Computed values

compound & space group & case & theory & result \\
\hline
Ba$_{7}$Bi$_{3}$O$_{2}$ & I4/mmm, #139 & - & SevenNet-l3i5 (machine-learned potential) & formation energy -1.5 eV per atom \\
CuO$_{2}$Sn & C2/m, #12 & under biaxial strain of -3% in the (010) plane & r2SCAN+D3(BJ) & net magnetic moment 0.0 μB per atom \\